Simulation summary

silicon (100) (clean p(2×2) buckled-dimer starting surface, added fluorine coverage 13.5 nm⁻²), one impact of a neutral 25 eV Ar atom, incident along the normal, on a line that passes 0.72 Å from F 1.0 Å above the top and 1.81 Å from Si 0.2 Å below the top, slab at 0 K / PBEsol on r²SCAN geometries (remark: not checked against measurements; one trajectory, not a mean) / lasting energy change (of the relaxed slab and whatever left it, at rest, over the untouched slab and the free projectile): 2.48 eV
bare monoclinic HfO2(-111), one impact of a neutral 50 eV Ar atom, incident along the normal, on a line that passes 0.83 Å from O 1.0 Å below the top and 1.46 Å from Hf 1.5 Å below the top, slab at 0 K / DFT (r2SCAN) (remark: not checked against measurements; one trajectory, not a mean) / lasting energy change (of the relaxed slab and whatever left it, at rest, over the untouched slab and the free projectile): 1.04 eV